Calculated properties

crystal; space group; case; theory; remark; result
As dangling bond (back-bonded to two Ga) near the Al₂O₃/As-terminated GaAs(001) interface; -; 0.7 Å into the GaAs from interface 1, the upper As-terminated (001) face of GaAs against Al2O3, total charge 0, reaction: As-H → bare As + H on a nearby anion; RPBE; "one path at one site in one model; not checked against measurements"; "forward barrier 1.51 eV; reverse barrier 0.28 eV; reaction energy (final less initial state) 1.23 eV"
[TiCl(OH)₄]²⁻(aq); -; trigonal bipyramidal, doublet; ωB97M-V/SMD//B3LYP-D4 with no outer waters; -; "Wiberg bond order from Ti to Cl 0.34; lowest Wiberg bond order from Ti to hydroxide 0.61; highest Wiberg bond order from Ti to hydroxide 0.66"
bixbyite In2O3; Ia-3; C on O's site, net spin 1 μB at charge +5 and 0 μB at charge +4, in a metastable form at charge +4; DD-r²SCAN; "it has rearranged away from the named sites; one charge is never the lowest (negative U); the same atoms are lower as another defect; an unsure charge correction"; "mass-weighted displacement ΔQ between the charge states (+5/+4) 4.15 amu^½ Å; largest displacement of an atom between the charge states (+5/+4) 0.29 Å"
tantalum nitride (TaN); Fm-3m; decohesion between adjacent (111) planes, cut between atomic planes 1.27 Å apart, with Ta outermost on one side and N on the other, reconstructed in a cell of 3.11 × 5.38 Å; r²SCAN+rVV10 on r²SCAN geometries; "not checked against measurements; in r2SCAN the structure is unstable, or nearly so, even before it's strained; may depend on the slab's thickness; the slab may have begun to change phase, so it may depend on the thickness; the clean faces are a reconstruction, which may need heat to form; the slab has begun to turn into another phase"; relaxed work of separation (both faces together, for the lowest structure found in r2SCAN) 1.439 J/m²
NiAl intermetallic; Pm-3m; vacancy-mediated chromium diffusion, on Al's site, paired with a vacancy of Al; r²SCAN; this method missed its lab check; activation energy of diffusion at a fixed vacancy concentration 2.26 eV
the third transition state in the aqueous cleavage of the Si-N bond of SiF3-NHBH2 (a cluster model of SiBN) by water; -; "3 further explicit waters, in pure water, associative path; at this point: Si-N breaks"; ωB97M-V/SMD//B3LYP-D4; -; "Si-N Wiberg bond order (bond to the leaving group) 0.26; intrinsic atomic orbital charge on the central Si 2.05 e; intrinsic atomic orbital charge on the leaving N -0.82 e"
In-Ga-Zn oxide (amorphous, 3:1:1 metal atomic ratio); -; "O atom (bonded to 3 In and 1 Zn; 2.76 Å from the defect) at an O vacancy holding one H (charge +1; as H on metal; the missing O was bonded to 2 In, 1 Ga and 1 Zn; nearest metals Ga at 1.7 Å, In at 2.2 Å, In at 2.3 Å, Zn at 2.7 Å and Ga at 3.2 Å)"; LAK on r²SCAN geometries; "such values missed their lab check; a learned potential made the glass; includes a lasting rearrangement of the glass"; quadrupole coupling C_Q of ¹⁷O -2.47 MHz
SiO₂/4H-SiC(1-100) interface; -; "interstitial H (charge +1; 2.1 Å into the 4H-SiC from the interface; nearest its centre are H at 0.0 Å, C at 1.1 Å and Si at 1.7 Å) in a stack"; PBEsol on HSE06 geometries; "atoms' shifts narrowly missed their lab check; one small model of the interface"; "initial-state C 1s binding-energy shift caused by the defect (one atom 2.8 Å from the defect's centre) 1.11 eV; initial-state C 1s binding-energy shift caused by the defect (one atom 2.9 Å from the defect's centre) 0.51 eV; initial-state Si 2p binding-energy shift caused by the defect (one atom 2.9 Å from the defect's centre) 0.66 eV; initial-state Si 2p binding-energy shift caused by the defect (one atom 3.0 Å from the defect's centre) 0.62 eV; initial-state C 1s binding-energy shift caused by the defect (one atom 3.0 Å from the defect's centre) 0.54 eV; initial-state C 1s binding-energy shift caused by the defect (one atom 3.1 Å from the defect's centre) 0.58 eV"
interstitial H in amorphous In-Al-Zn oxide (In:Al:Zn = 3:1:2); -; -; HSE06 (relaxed in HSE06) + transition-state theory with r²SCAN prefactors; "a learned potential made the glass; the activation energy is too high, to judge by measurements on In-Ga-Zn oxides"; standard deviation over samples of the activation energy of the defect's diffusivity (charge +1, 100 to 400 °C) 0.16 eV
perovskite CaTiO₃ supercell of 8 formula units with 1 Ti replaced by Zn and 1 O removed; -; lowest arrangement found, stress-free, space group P1, pseudocubic axes a ≤ b ≤ c; PBEsol; the same calculation in PBEsol on the r2SCAN+rVV10 structure missed its lab check; "optical permittivity along a 5.80; optical permittivity along b 5.81; optical permittivity along c 5.66"
diamond (C); -; Cᵢ-Mg_C associate, charge -1, C1 but nearly Cs symmetry, local vibrational mode: the highest of 2 found about its light atoms, mostly of atoms other than the defect's C; HSE06 at r²SCAN's lattice; -; harmonic wavenumber 1896 cm-1
LaCl₃ in its bulk form; P63/m; etch reaction LaCl3(s) + 3 Htfac(g) → La(tfac)3(g) + 3 HCl(g) (tfac = trifluoroacetylacetonate); ωB97M-V//r²SCAN+rVV10; only r2SCAN+rVV10 has a lab check's verdict; overall reaction energy per atom removed 2.43 eV
the gas-phase reaction MoH2Cp2 + Si(OCH3)(OSiH3)3 → MoH(CH3O)Cp2 + SiH(OSiH3)3; -; "second reactant: a molecular model of a methoxy group; surface modeled: silica"; r²SCAN-D4//ωB97X-D3(BJ); not checked against measurements; activation enthalpy at 298 K (from separated reactants, singlet path) 169.9 kJ/mol
a shorted capacitor of tetragonal (P4mm) BaTiO3 (001) on SrO-ended SrRuO3(001) and under Au(001); -; 17 cation planes thick, ending in TiO2, cubic perovskite SrRuO3 and fcc Au strained to fit the film, abrupt single-domain model, polarized away from the top interface, reached by spontaneous reversal from the opposite polarity, planes counted from the interface that the polarization points away from; r²SCAN+rVV10; not checked against measurements; "out-of-plane polar cation-anion offset in cation plane 7 0.14 Å; out-of-plane polar cation-anion offset in cation plane 8 0.12 Å; out-of-plane polar cation-anion offset in cation plane 9 0.14 Å; out-of-plane polar cation-anion offset in cation plane 10 0.12 Å; out-of-plane polar cation-anion offset in cation plane 11 0.14 Å; out-of-plane polar cation-anion offset in cation plane 12 0.12 Å"
thermal atomic layer deposition of Rh on Rh(100) from Rh(CH₂CHCH₂)(CO)₂ and O₃, with Rh(CH₂CHCH₂)(CO)₂ dosed first; -; doses: 10 Pa for 2 s then 100 Pa for 10 s, with 5 s purges; a mean-field microkinetic model on optB88-vdW//rev-vdW-DF2 (worse than guessing on published processes); "this model missed its lab check; the model has no sink for the precursor's carbon, so any that stays limits growth; no sign that the precursor is stable; saturation is unsure, as dense layers rebuild the surface"; highest temperature of the ALD window (scanned from 50 to 400 °C) 400 °C
p(2×2) asymmetric-dimer phase of clean Si₀.₅Ge₀.₅(100); -; "surface Si atom (bonded to Si and 2 Ge, and to I of the adsorbate; 0.7 Å below the adsorbate-free surface's top heavy atom) beside intact adsorbed SiH2I2, coverage 0.82 per nm²"; r²SCAN on r²SCAN+rVV10 geometries; "one random arrangement of the alloy; at best metastable, as a reacted form is lower"; "Bader charge of Si (ground state) 0.08 e; Bader charge of Si (with the core hole, counting its charge) -0.62 e"
Mo(110) with 0.5 ML O in threefold hollows, (2×1); -; "band of the up-and-down vibration of H bonded to three Mo (mixed with the in-plane vibration of H bonded to three Mo; one mode per cell) at the reacting site after the step H2O → OH* + H* (H2O dissociates at a bond to H), 1.1 nm² cell"; PBEsol; "such values missed their lab check in r2SCAN+rVV10; the product may have lower forms"; harmonic wavenumber 1366 cm-1
m-HfO₂; -; Ta_Hf-C_O associate, charge 0, spin 1/2, on the O site with 4 Hf at a mean 2.20 Å, about C1 symmetry, nucleus: O with 4 Hf at 2.14 to 2.23 Å, 2.75 Å from the atom with the most spin; HSE06; this charge is never the stable one; "isotropic ¹⁷O hyperfine coupling a -5.29 MHz; axial ¹⁷O hyperfine coupling b (A∥ = a + 2b) -3.12 MHz; quadrupole coupling eQVzz/h of ¹⁷O -0.72 MHz; field-gradient asymmetry η 0.41; net spin on the atom (in its Voronoi cell) 0.018 electrons; net s spin on the atom (in its PAW sphere) 0.001 electrons"
an adatom of Ni on free-standing monolayer WS2 (2H) under 2% biaxial tension; -; -; dielectric-dependent range-separated hybrid r²SCAN; -; "most stable charge with Fermi level in mid gap 0.00 e; highest stable charge 1 e; lowest stable charge 0.00 e"
tetragonal GeO₂; -; point defect Wᵢ, in the lowest form on its migration path; HSE06; "a rival form or path lies close; the supercell may bias an open shell's anisotropy; not checked against measurements"; "lowest principal value of the elastic dipole (positive if it expands the crystal) (charge +3, Fermi level at the valence band top) 40.5 eV; middle principal value of the elastic dipole (positive if it expands the crystal) (charge +3, Fermi level at the valence band top) 49.4 eV; highest principal value of the elastic dipole (positive if it expands the crystal) (charge +3, Fermi level at the valence band top) 57.1 eV"
amorphous Ga-Zn-O with Ga:Zn = 2:1; -; Ga atom (bonded to 4 O at 1.80 to 1.93 Å) (the higher in coupling of 2 such), defect-free, quenched sample 5; HSE06 on r²SCAN geometries; "such values missed their lab check; a learned potential made the glass"; quadrupole coupling C_Q of ⁷¹Ga -12.8 MHz
Ge(111), with one H on each top Ge atom; -; etch step (*Ge)SiH2Cl + HF(g) + H2O(g) → *GeH + H2O(g) + SiH2ClF(g) (HF breaking the last Si-Ge back bond, with H2O as the proton's relay), 1.25 nm² cell; RPBE//r²SCAN+rVV10; not checked against measurements; "co-adsorption energy of both molecules before reaction (negative if bound) -0.27 eV; reaction energy (from the separated reactants to the separated products) -1.12 eV; reaction energy (from the separated reactants to the adsorbed products, before desorption) -0.91 eV; desorption energy of both gaseous products -0.21 eV"
hafnium zirconium oxide (HfZrO₄); Pc; F_O-F_O associate, polar orthorhombic phase, Hf and Zr in alternate (001) planes, charge -1, spin 1/2, on the O site with 1 Hf and 2 Zr at a mean 2.11 Å and the O site with 1 Hf and 2 Zr at a mean 2.11 Å, about C1 symmetry, nucleus: O with 2 Hf at 2.12 to 2.23 Å and 2 Zr at 2.12 to 2.26 Å, 3.85 Å from the atom with the most spin; HSE06; this charge is never the stable one; "principal ¹⁷O hyperfine value (smallest in size) -6.02 MHz; principal ¹⁷O hyperfine value (middle in size) -6.17 MHz; principal ¹⁷O hyperfine value (largest in size) -17.6 MHz; core-polarization part of the isotropic ¹⁷O hyperfine coupling 2.38 MHz"
β-Si3N4(0001) with 6.0 NH2 and 6.0 NH per nm²; -; "band of the free N-H stretch of hydrogen-bonded NH2 bonded to Hf and Si (the higher in wavenumber of 2 such; one mode per cell) at the reacting site after the step N-HfCl(NH2)2* + NH3 → N-Hf(NH2)3* + HCl (earlier: HfCl4 binds at N-H and loses Cl as HCl, then NH3 replaces the grafted group's Cl with NH2, releasing HCl (twice)), 1.5 nm² cell"; rev-vdW-DF2; the product may have lower forms; mean length of the stretching bonds 1.021 Å
fivefold-coordinated site on CrF₃(01-12); -; reaction Cr* + 3 F* + 2 Sn(acac)2(g) → Cr vacancy + CrF(acac)2(g) + 2 SnF(acac)(g) at a top Cr atom (originally bonded to 5 F), 1.27 nm² cell; HSE06-D3(BJ)//r²SCAN+rVV10; "r2SCAN+rVV10 missed its lab check on which materials etch; includes a rearrangement of the surface"; overall reaction energy per atom removed 3.91 eV
RuAl; Pm-3m; C-H pair (interstitial C and interstitial H), CsCl type structure, 108-site supercell, 2.37 Å apart, sharing 2 host neighbours, C beside 2 Al and 4 Ru, H beside 2 Ru and 2 Al; r²SCAN; not checked against measurements; binding energy (positive if they attract) -0.034 eV
amorphous Ga₂O₃; -; "O atom (neighbours Ga at 1.88 Å (which has 4 O), Ga at 1.91 Å (4 O), Ga at 2.20 Å (5 O), Ga at 2.20 Å (6 O); 3.96 Å from the defect) at an O vacancy holding one H (charge +1; as H on metal; the missing O was bonded to 3 Ga; nearest metals Ga at 1.8 Å, Ga at 2.1 Å, Ga at 2.4 Å, Ga at 3.2 Å and Ga at 3.5 Å)"; LAK on r²SCAN geometries; "such values missed their lab check; a learned potential made the glass"; "quadrupole coupling C_Q of ¹⁷O -4.63 MHz; field-gradient asymmetry η 0.33"
N adsorbed on clean Al(100), coverage 0.8 nm⁻²; -; 1.27 nm² cell; r²SCAN+rVV10; "a rebuilt layer, which a real surface needn't reach; from a provisional projection"; "mean ICOHP of the intact back bonds to Al before the modification (surface Al bonded to 1 N of the added atoms) -1.78 eV; mean ICOHP of the intact back bonds to Al after the modification (surface Al bonded to 1 N of the added atoms) -1.55 eV"
gallium aluminum antimonide (GaAlSb₂); P-4m2; point defect Nb_Ga, an ordered alloy, in the growth that favours it most, with chemical potentials relative to the elements of -0.81 eV for Nb and -0.3 eV for Ga; r²SCAN+rVV10 with HSE06 band edges; "the defect may not keep this charge in a larger cell; not checked against measurements"; formation energy with Fermi level at valence band top (charge +2) 2.77 eV
MgZn7Se8; F-43m; Nb on Zn's site, an ordered alloy, on the 4b site with 4 Se neighbours at a mean 2.47 Å; DD-RSH-CAM; -; "distance from the Nb atom to its nearest neighbour, Se (charge +3) 2.40 Å; displacement of the Nb atom from the lattice site (charge +3) 0.04 Å; distance from the Nb atom to its nearest neighbour, Se (charge +2) 2.48 Å; displacement of the Nb atom from the lattice site (charge +2) 0.04 Å; distance from the Nb atom to its nearest neighbour, Se (charge +1) 2.54 Å; displacement of the Nb atom from the lattice site (charge +1) 0.03 Å"
H at the fcc Cu Σ27(115)[1-10] symmetric tilt grain boundary; -; most stable interstitial site, one solute atom per 1.00 nm²; r²SCAN; this method missed its lab check; segregation energy from an interstitial site in bulk Cu (negative if bound) -0.14 eV
atomic Cl on Si-terminated tetragonal MoSi₂(112) with 1.8 C₆H₆ per nm² preadsorbed; -; 1.65 nm² cell; rev-vdW-DF2; an adsorbed state may be short-lived; "net Bader charge on the adsorbate -0.74 e; work function change on adsorption 0.20 eV; highest harmonic wavenumber of the adsorbate 279 cm-1"